Computed values

Ti5Si3 (P63/mcm), Mn5Si3-type structure, in tension along [10-10], other stresses relaxed; PBEsol; true tensile stress at 15% strain: 25.5 GPa; true tensile stress at 17.5% strain: 27.4 GPa
gas-phase dissociative ionization e⁻ + TiCl3(dmae) → TiCl3⁺ + dmae + 2 e⁻, dmae: 2-dimethylaminoethoxo; PBE0-D3(BJ)//ωB97X-D3(BJ) (remark: not checked against measurements); thermochemical onset at 0 K: 13.15 eV
amorphous Ta2O5 with 4.7 OH per nm², surface Ta atom (bonded to 5 O, and to S of the adsorbate; 3.8 Å below the adsorbate-free surface's top heavy atom) beside intact adsorbed EtSH, coverage 0.79 per nm²; HSE06 ΔSCF on r2SCAN+rVV10 geometries (remark: its lab check passed, but had no case like this; one small patch, and a learned potential made the glass; the surface is metastable, as it has a lower form; its calibration, in a metal, may not carry over; less sure for a transition metal in a compound); E_B(Ta 4f7/2) (adsorbate-free surface E_vac = 0, calibrated to one experimental line): 30.81 eV
InN(0001) with H background coverage around the reaction site, reaction H2(g) + C2H5* → H* + C2H6(g) (exchange with a surface group; the molecule's H atom bonds to the surface group's C atom, and the rest of the molecule stays on the surface) at a surface In atom, 0.75 ML H coverage, H on an adjacent In, 1.30 nm² surface cell; HSE06-D3(BJ)//r2SCAN+rVV10 (remark: not checked against measurements); reactant adsorption energy (negative if bound): -0.20 eV; energy of the separated products relative to the separated reactants: -0.16 eV; E_rxn with the gaseous product still adsorbed, relative to the separated reactants: -0.65 eV; E_des (product): 0.49 eV
the gas-phase protolysis TiCl3F + HCl → TiCl4 + HF; r2SCAN-D4//ωB97X-D3(BJ) (remark: the same calculation in ωB97M-V missed its lab check on activation energies); ΔH‡ (298 K, singlet path, vs. separated reactants): 43.3 kJ mol⁻¹
Mg substituting for Cu at the (211) twin boundary of θ-CuAl2, 1.36 at/nm² of solute; r2SCAN + Landauer transport (remark: this method missed its lab check on pure metals' clean boundaries; may include another fault beside the boundary; a lower, rearranged form isn't counted; may not be converged); increase in resistance-area product over the clean boundary: 0.021 fΩ m²; specific resistance: 0.935 fΩ m²; mean electron reflectance: 47.1 %; Landauer–Büttiker conductance per unit area: 0.5033 ×10¹⁵ S/m²
surface reaction N2H4(ads) → 2 NH2(ads) on Ir(111) with 1.9 preadsorbed acetylacetonate ligands per nm², 1.61 nm² cell, acac: acetylacetonate; RPBE//rev-vdW-DF2; energy barrier for the surface reaction from the adsorbed initial state: 0.32 eV; reverse barrier height, E_b,rev, from products at infinite separation on the surface: 1.23 eV
β-ZrF4(100) with one added ZrF4 unit, reaction Zr(OCH3)* + F* + CH3OH(g) → Zr(OCH3)2* + HF(g) at the added Zr atom (originally bonded to 6 F), lateral cell area of 1.54 nm²; RPBE//r2SCAN+rVV10 (remark: not checked against measurements; a state may be metastable); energy change on ligand uptake: 0.27 eV
clean Ge(001) 2×1, neutral Te atom on Ge's site, 1.28 nm² slab cell; r2SCAN+rVV10 (remark: includes a rearrangement of the surface); mean bond distance from Te in the top atomic layer to neighbouring host atoms: 2.73 Å
β-trisilicon tetranitride (#176), Ge-on-Si substitution adjacent to a P-on-Si substitution, spin magnetic moments of 0 and 1 μB in charge states -1 and -2, respectively, metastable in charge state -2; HSE06 (remark: it has rearranged away from the named sites; one charge is never the lowest (negative U); such barriers missed their lab check, and real ones can be far lower); E_b,n (classical, CC diagram, q = -1 before capture): 0.19 eV
amorphous InGaZnO_x (In/Ga/Zn molar ratio 2/1/3), O atom (bonded to 1 In and 2 Zn; 2.77 Å from the defect) at an O vacancy (charge 0; the missing O was bonded to 3 In and 1 Zn; nearest metals In at 1.7 Å, Zn at 1.9 Å, In at 2.5 Å, In at 2.6 Å and In at 3.2 Å); r2SCAN (remark: such values missed their lab check; a learned potential made the glass; includes a lasting rearrangement of the glass); ¹⁷O quadrupolar coupling constant C_Q: 4.72 MHz; EFG asymmetry parameter η: 0.85
[Ru(HO2)2(H2O)4]2+ in water, octahedral, triplet, ligand bound by 2 O, protonated at O ×2; ligand, in any protonation state: peroxide; B3LYP-D4/C-PCM with no outer waters (remark: a ligand is largely a radical, so the oxidation state is only formal); min. Ru–O bond length (ligand O): 1.892 Å; longest Ru–O(ligand) bond length: 1.897 Å; shortest ruthenium–water bond length: 2.065 Å; length of the longest ruthenium–water bond: 2.102 Å
inward diffusion of F at the Ni/Si-terminated NiSi(010) surface, axes b < a < c, 1.7 F atoms/nm², from its most stable site on the surface to that up to 2.15 Å deep; rev-vdW-DF2 (remark: not checked against measurements; rough, as the saddle is mainly a motion of other atoms; the saddle leads to a state with a displaced host atom); ZPE correction to E_a: -0.02 eV; preexponential factor A at 300 °C: 3.1e+12 s⁻¹
amorphous SiO2 with fluorine, reconstructed, one impact of a neutral 50 eV Ar atom, incident at 30° from the normal, on a line that passes 1.22 Å from F at the top and 0.88 Å from O 3.1 Å below the top, slab at 0 K, depths below the host's highest atom, negative above it; r2SCAN molecular dynamics (remark: one trajectory, not a mean; a learned potential made the glass); projectile depth after 0.8 fs: -3.09 Å; projectile depth after 5 fs: -2.53 Å; projectile depth after 9.2 fs: -1.97 Å; projectile depth after 13.5 fs: -1.42 Å; projectile depth after 18.2 fs: -0.91 Å; projectile depth after 23 fs: -0.46 Å
zincblende boron nitride, Zn-on-B substitution, spin state with total moment 1 μB for defect charge 0 and 0 μB for defect charge -1; DD-r2SCAN (remark: such values missed their lab check); Franck–Condon shift d_FC in charge state 0, from the geometry of charge state -1: 0.39 eV; S (q = 0, from the q = -1 geometry): 3.7; ħω_eff, charge state q = 0, along the 0/-1 configuration coordinate: 87 meV; Franck–Condon shift d_FC in charge state -1, from the geometry of charge state 0: 0.45 eV; S (q = -1, from the q = 0 geometry): 4.0; ħω_eff, charge state q = -1, along the 0/-1 configuration coordinate: 98 meV
amorphous indium-gallium oxide (2:1 In:Ga), O atom (bonded to 3 In; 3.80 Å from the defect) at an O vacancy holding two H (charge 0; as two H on metals; the missing O was bonded to 2 In and 1 Ga; nearest metals Ga at 1.9 Å, In at 2.0 Å, In at 2.1 Å, In at 3.4 Å and In at 3.8 Å); r2SCAN (remark: not checked against measurements; a learned potential made the glass; the structure isn't a minimum in HSE06; includes a lasting rearrangement of the glass; with the core hole its sign may differ); O 1s binding energy shift in the initial-state approximation, relative to the O mean in the pristine film: -0.49 eV; ΔE_B(O 1s, initial state) with respect to the same site in the defect-free cell: -0.18 eV